At the r2SCAN level, Ca<sub>2</sub>Ag<sub>3</sub>In<sub>5</sub> (space group Cmc2<sub>1</sub>) shows a ρλ along the worst axis of 44.8 ×10⁻¹⁶ Ω m².
At the r2SCAN level, ScHfIn<sub>2</sub> (space group P4/mmm) shows a ρλ along the worst axis of 41.1 ×10⁻¹⁶ Ω m².